Computed values

Q: What does r2SCAN on HSE06 geometries give for Ba on Hf's site next to interstitial Cu in monoclinic HfO2 (space group P21/c) (charge +1, spin 1, about C1 symmetry, nucleus: O with 1 Cu at 1.93 Å and 3 Hf at 2.12 to 2.19 Å, 1.93 Å from the atom with the most spin)?
A: The oxygen-17 quadrupole coupling constant (QCC) is -3.36 MHz and the local spin population from Voronoi analysis is 0.112 electrons.

Q: What does r2SCAN on HSE06 geometries give for interstitial Pt in α-Al2O3 (space group R-3c) (charge +1, spin 1/2, about C1 symmetry, nucleus: O with 4 Al at 1.91 to 2.03 Å and 1 Pt at 2.31 Å, 2.31 Å from the atom with the most spin)?
A: The oxygen-17 quadrupole coupling constant (QCC) is 1.55 MHz and the local spin population from Voronoi analysis is 0.087 electrons.